Task: estimate the revPBE result for beta-FeB (001) (7.9 Å thick film).
Answer: calculated band gap 0.0 eV
Experimentally, bulk FeB (Pnma) has a band gap of 0 eV (a metal, no gap).

Task: estimate the DFT (r2SCAN) result for the (10-10) surface of K2TiF6 [P-3m1] (19.8 Å film).
Answer: ionization potential 7.8 eV

Task: estimate the DFT-LDA result for a two-dimensional (2D) nanosheet of CdCl2-type CdBr2 (3 ML).
Answer: calculated band gap 2.7 eV
Measurements on bulk CdBr2 (R-3m) find a band gap of 4.5 eV.

Q: What does DFT-LDA give for a two-dimensional (2D) nanosheet of CdCl2 [R-3m] (1 monolayer)?
A: The orientationally averaged effective hole mass (harmonic average) is 1.036 mₑ.

Task: estimate the DFT (PBEsol) result for the (110) surface of Fe2CoCu [Pmmm] (8.3 Å film) (remark: doubtful: it includes the strain energy of another functional's geometry).
Answer: surface energy 2.6 J m⁻²

Q: What does DFT (r2SCAN) give for NbTa2Si6 [C222]?
A: The formation energy is -0.5 eV/atom.

Q: What does PBE0@PBE give for ordered CdS0.75Se0.25 [Cm]?
A: The calculated band gap is 2.5 eV.

Q: What does DFT (PBE) give for Ti3WSe5Te2S [P3m1] (remark: doubtful: it includes the strain energy of another functional's geometry)?
A: The ΔE_mix vs. P3m1 WTi3Se5Te3 and P3m1 WTi3Se5S3 is 12.95 meV per atom.

Q: What does DFT-LDA give for the (010) surface of SiGe [Amm2] (5.9 Å film, hydrogen-capped) (remark: doubtful: it includes the strain energy of another functional's geometry)?
A: The excess energy per unit surface area vs. the bulk and free H2 molecules is 0.188 J m⁻².

Task: estimate the PET-OMat-S (machine-learned potential) result for Ge(P) (next to 3 Ga and 1 In) in Ga5InP3As3 [Pm] (sublattice concentration 1/6).
Answer: energy of substitution 1.2 eV

Task: estimate the HSE06@PBE result for the (001) face of galena (PbS) (9.0 Å thick film).
Answer: calculated minimum vertical band gap 1.464 eV
In the lab, bulk PbS (rocksalt, Fm-3m) shows a smallest direct gap of 0.41 eV (300 K).

Q: What does DFT-LDA give for a two-dimensional (2D) nanosheet of SnGeSSe [Pmc2_1] (1 monolayer) (remark: doubtful)?
A: The CBM depth below vacuum is 3.9 eV.